crystal  symmetry  method  Vickers hardness predicted by an empirical model [GPa]  polycrystalline P-wave velocity [km/s]  aggregate shear-wave velocity VS [km/s]  ΘD (elastic) [K]
triclinic ordered In0.25Al0.5Ga0.25P0.5Sb0.5  P1  PBEsol  5.135  4.962  2.770  312.0
monoclinic Al2As4B4PSb  Cm  r²SCAN  12.11  6.866  4.221  540.5